{"compound": "orthorhombic NaAc(CO₃)₂", "space_group": "Pmc2₁", "method": "DFT (r2SCAN)", "electron mass parallel to the c-axis [m_0]": 0.72, "m_e* along a [m_0]": 0.78, "electron effective mass m_e* along the b direction [m_0]": 1.6}
{"compound": "triclinic Hf₂ON₂", "space_group": "P1", "method": "DFT (r2SCAN)", "electron effective mass at 6° from the normal to the bc plane [m_0]": 0.37, "m_e* at 3° from b [m_0]": 0.69, "electron effective mass at 7° from c* [m_0]": 1.1}
{"compound": "monoclinic Li₂BiNpSe₄", "space_group": "P2/m", "method": "DFT (r2SCAN)", "electron effective mass m_e* along the b direction [m_0]": 0.20, "effective mass m_n* for electrons 3° away from the c axis [m_0]": 0.41, "electron effective mass at 3° from the normal to the bc plane [m_0]": 1.3}
{"compound": "orthorhombic RbMnHfF₇", "space_group": "Cmcm", "method": "r2SCAN+U", "electron mass parallel to the c-axis [m_0]": 0.54, "electron effective mass m_e* along the b direction [m_0]": 0.59, "m_e* along a [m_0]": 0.59}
{"compound": "triclinic Ba₂Cu₇(AsO₄)₆", "space_group": "P1̄", "method": "DFT (r2SCAN)", "effective electron mass at 13° to the [11̄0] direction [m_0]": 14, "effective electron mass at 33° to the [111] direction [m_0]": 22, "effective electron mass at 11° to the [111̄] direction [m_0]": 28}
{"compound": "monoclinic TbTmSi₂O₇", "space_group": "C2", "method": "DFT (r2SCAN)", "effective electron mass at 17° to the [101̄] direction [m_0]": 0.49, "effective electron mass at 4° to the [101] direction [m_0]": 0.53, "electron effective mass m_e* along the b direction [m_0]": 0.57}
{"compound": "monoclinic CeTa₃O₉", "space_group": "C2/m", "method": "r2SCAN+U", "electron effective mass m_e* along the b direction [m_0]": 0.45, "m_e* along a [m_0]": 0.79, "m_e* (⊥ ab) [m_0]": 10}
{"compound": "Na2BaMnF6", "space_group": "R3", "method": "r2SCAN+U", "electron effective mass in the ab plane [m_0]": 0.58, "electron mass parallel to the c-axis [m_0]": 0.52}
{"compound": "monoclinic SrCO₃", "space_group": "P2₁/m", "method": "DFT (r2SCAN)", "electron effective mass m_e* along the b direction [m_0]": 0.92, "electron effective mass at 6° from c* [m_0]": 0.96, "electron effective mass at 6° from the a axis [m_0]": 7.2}
{"compound": "monoclinic Ba₂AlSiP", "space_group": "P2₁/m", "method": "r2SCAN+rVV10", "electron effective mass m_e* along the b direction [m_0]": 0.33, "effective electron mass at 13° to the [101] direction [m_0]": 0.39, "electron effective mass along [101̄] [m_0]": 1.8}
{"compound": "tetragonal K₂CaNb₂O₇", "space_group": "I4/mmm", "method": "DFT (r2SCAN)", "electron effective mass in the ab plane [m_0]": 0.32}
{"compound": "rhombohedral K₂CdZr₃S₈", "space_group": "R3m", "method": "r2SCAN+rVV10", "electron effective mass in the ab plane [m_0]": 0.65, "electron mass parallel to the c-axis [m_0]": 12}
{"compound": "trigonal CsCrVCl₆", "space_group": "P312", "method": "r2SCAN+U+rVV10", "electron effective mass in the ab plane [m_0]": 21, "electron mass parallel to the c-axis [m_0]": 20}
{"compound": "rhombohedral Na₄Pu₃SbS₈", "space_group": "R3̄m", "method": "DFT (r2SCAN)", "electron effective mass in the ab plane [m_0]": 7.2, "electron mass parallel to the c-axis [m_0]": 47}
{"compound": "Rb2NdErTe4", "space_group": "P2/m", "method": "r2SCAN+rVV10", "electron effective mass m_e* along the b direction [m_0]": 0.40, "electron effective mass at 4° from the a axis [m_0]": 0.49, "electron effective mass at 4° from c* [m_0]": 0.79}
{"compound": "orthorhombic ZnMoTeO₆", "space_group": "P2₁2₁2", "method": "r2SCAN+rVV10", "m_e* along a [m_0]": 0.99, "electron effective mass m_e* along the b direction [m_0]": 1.4, "electron mass parallel to the c-axis [m_0]": 12}